## diamond cubic silicon, Y_Si, charge 0, spin 1/2, about C1 symmetry, nucleus: Si with 4 Si at 2.35 to 2.36 Å, 5.32 Å from the atom with the most spin
DD-PBE0 on HSE06 geometries results
remark: sensitive to the k-mesh
spin density integrated over the atom's Voronoi cell: 0.025 electrons